First-principles data

When BAl3C3 (P63/mmc, No. 194) is calculated with GGA-PBEsol, the density is 3.051 g/cm³, the mean distance to the nearest neighbour is 1.977 Å, the lattice constant a is 3.225 Å, the lattice constant c is 15.44 Å and the mean distance from the B site to its 6 nearest neighbours is 2.172 Å. Measurements on BAl3C3 (phase not stated) find a density of 2.58 g/cm³ (ceramic).
When In3AlSb4 (Pmm2) is calculated with optB88-vdW (remark: doubtful: the gap is so narrow that the bands may be crossed or inverted), the calculated band gap is 0.04 eV.
When PbGe4Se3Te2 (R3m, No. 160) (+2.4% biaxial strain parallel to (0001)) is calculated with HSEsol, the calculated band gap is 0.96 eV.
We ran GGA-PBEsol on LaVN2Br2 (Pmm2, No. 25) and found that its calculated band gap is 0.00 eV.
We ran r2SCAN meta-GGA on Ta2Nb3TiC6 (Pm, No. 6) and found that its density of states within about 0.4 eV of the Fermi level is 0.325 states/eV per atom.
We ran GGA-PBEsol on ZrSiC2 (P4/mmm, No. 123) and found that its calculated band gap is 0.00 eV.
When Na2BeSiO4 (Pc) is calculated with MACE-MPA-0 (machine-learned potential), the shear modulus (Hill average) is 53.68 GPa, the Young's modulus (Hill average) is 134.1 GPa, the Poisson's ratio (Hill average) is 0.249, the longitudinal speed of sound in a polycrystal is 7.648 km/s, the transverse speed of sound in a polycrystal is 4.422 km/s and the elastic Debye temperature is 654.7 K.
We ran GGA-PBE on CdZnS2 (P-4m2, No. 115) (-0.5% biaxial strain parallel to (110)) and found that its static dielectric constant is 9.9.
When HgMg2STe2 (P3m1, No. 156) is calculated with GGA-PBE, the volume is 31.2 Å³/atom.
When Nb3MoS8 (Cm, No. 8) (+1.2% biaxial strain parallel to (100)) is calculated with GGA-PBE, the density of states within about 0.4 eV of the Fermi level is 0.521 states/eV per atom.
We ran DFT-LDA on Al8P3As5 (Pm, No. 6) and found that its volume is 21.4 Å³/atom.
We ran SevenNet-l3i5+D3(BJ) (machine-learned potential) on Al2PAs (P-4m2, No. 115) and found that its shear modulus (Hill average) is 36.42 GPa, its Young's modulus (Hill average) is 95.99 GPa, its elastic constant C11 is 145.9 GPa, its elastic constant C12 is 42.54 GPa, its elastic constant C13 is 73.22 GPa and its elastic constant C33 is 121.0 GPa.
We ran GGA-PBEsol on hexagonal close-packed lanthanum (remark: doubtful) and found that its density of states within about 0.2 eV of the Fermi level is 1.825 states/eV per atom.
We ran GGA-PBE on AlIn3As4 (P-43m, No. 215) (+1.5% shear deformation between [110] and [001]) (remark: doubtful: the gap is so narrow that the bands may be crossed or inverted) and found that its calculated smallest direct gap is 0.038 eV.
When ZrTaC2 (R-3m) (+1.5% shear strain between [1-100] and [0001]) is calculated with DFT-LDA, the mean distance to the nearest neighbour is 2.229 Å, the shortest distance from Ta to its first shell of neighbours is 2.209 Å and the longest distance from Ta to its first shell of neighbours is 2.231 Å.
When Mo3NbS8 (P-6m2) is calculated with GGA-PBEsol (remark: doubtful: it includes the strain energy of another functional's geometry), the formation energy is -1.01 eV/atom.